Ba2 Bi1 La1 O6 in C2/m by MACE-MPA-0 (machine-learned potential) => ΔE_f -2.54 eV atom⁻¹
Y3Ga in P4/mmm by rMS-RPBEl => ΔE_f -0.31 eV atom⁻¹
CsRbCa2Sb2 in P4mm by PBEsol => ΔE_f -0.82 eV atom⁻¹
In7 Ni4 Sn1 in P-43m by r²SCAN => ΔE_f -0.19 eV atom⁻¹